Calculated properties

Compound  Space group  Method  ΔHf [eV atom⁻¹]
ordered AgIn0.5Al0.5O2  No. 143  DFT-r2SCAN  -1.7
Co3 Ga1 Mn2  No. 166  DFT-r2SCAN  -0.2